With r²SCAN-D4/SMD//B3LYP-D4, we obtain for the aqueous cleavage of the Si-N bond of Si(NH2)3-N(SiH3)2 (a cluster model of silicon nitride) by NH2O⁻ (3 further explicit waters, etchant at 1 mol/L, associative path) (remark: this method missed its lab check; the change with temperature is unreliable; ωB97M-V's Si-N barriers are far below those from measured etch rates) a log10 of the Eyring rate per bond in s⁻¹ (80 °C, 1 mol/L of etchant) of -2.1.
Calculations on H3O⁺-mediated Si–C bond hydrolysis in Si(OH)2F–CH3 (low-k SiCOH cluster model) in aqueous solution (3 additional explicit water molecules, 1 M etchant, associative mechanism) with LC-ωPBE-D3(BJ)/SMD//B3LYP-D4 (remark: this method missed its lab check; the change with temperature is unreliable; probably too high, as the hydronium must stay beside the bond) yield a log10 of the Eyring rate per bond in s⁻¹ (80 °C, 1 mol/L of etchant) of -17.4 and a log10 of the Eyring rate per bond in s⁻¹ (160 °C, 1 mol/L of etchant) of -13.7.
With DLPNO-CCSD(T)/CBS//B3LYP-D4 plus ωB97M-V/SMD solvation, we obtain for the aqueous etch step in which F⁻ breaks the Si-O bond of Si(OH)3-OH (3 additional explicit water molecules, 1 M etchant, associative mechanism) (remark: this method missed its lab check; the change with temperature is unreliable) a log10 of the Eyring rate per bond in s⁻¹ (80 °C, 1 mol/L of etchant) of -0.6.
With PBE0-D3(BJ)/SMD//B3LYP-D4, we obtain for the breaking of the Ta-O bond in a cluster model of Ta2O5, TaO(OH)2-OTaO(OH)2, on reaction with Cl⁻ in the aqueous phase (plus 3 explicit H2O, etchant conc. 1 M, route beginning with attachment of the incoming group to the metal) (remark: this method missed its lab check; the change with temperature is unreliable; the metal has fewer neighbors than in many solids, so may react far more easily than its film; the metal may hold too few waters; ωB97M-V's barriers on metals are below measured ones; forms with a further bridge, which can be much lower, were left out) a log10 of the Eyring rate per bond in s⁻¹ (80 °C, 1 mol/L of etchant) of 4.4.
Calculations on the aqueous cleavage of the Si-Si bond of Si(OSiH3)3-SiH3 (a cluster model of silicon under its native oxide) by F⁻ (3 additional explicit water molecules, 1 M etchant, associative mechanism) with LC-ωPBE-D3(BJ)/SMD//B3LYP-D4 (remark: this method missed its lab check; the change with temperature is unreliable) yield a log10 of the Eyring rate per bond in s⁻¹ (80 °C, 1 mol/L of etchant) of -0.9.
Calculations on the aqueous cleavage of the Si-N bond of Si(NHSiH3)2(NH2)-NHSiH3 (a cluster model of silicon nitride) by HF (3 further explicit waters, etchant at 1 mol/L, associative path) with ωB97M-V/C-PCM//B3LYP-D4 (remark: this method missed its lab check; the change with temperature is unreliable; probably overstates the barrier, as another protonated group would leave first; ωB97M-V's Si-N barriers are far below those from measured etch rates) yield a log10 of the Eyring rate per bond in s⁻¹ (80 °C, 1 mol/L of etchant) of 2.5.
With LC-ωPBE-D3(BJ)/SMD//B3LYP-D4, we obtain for the aqueous cleavage of the Si-Ge bond of Si(OSiH3)2(GeH3)-GeH3 (a cluster model of SiGe under its native oxide) by HF2⁻ (3 further explicit waters, etchant at 1 mol/L, associative path) (remark: this method missed its lab check; the change with temperature is unreliable; ωB97M-V's barriers for Ge and SiGe are far above those from measured etch rates) a log10 of the Eyring rate per bond in s⁻¹ (80 °C, 1 mol/L of etchant) of 1.6.
Calculations on the aqueous cleavage of the Si-O bond of SiH(OH)2-OSiH3 (a cluster model of hydrogen silsesquioxane) by acid hydrolysis with H3O⁺ (3 additional explicit water molecules, 1 M etchant, associative mechanism) with ωB97M-V/C-PCM//B3LYP-D4 (remark: this method missed its lab check; the change with temperature is unreliable; probably too high, as the hydronium must stay beside the bond) yield a log10 of the Eyring rate per bond in s⁻¹ (80 °C, 1 mol/L of etchant) of -1.0 and a log10 of the Eyring rate per bond in s⁻¹ (160 °C, 1 mol/L of etchant) of -0.3.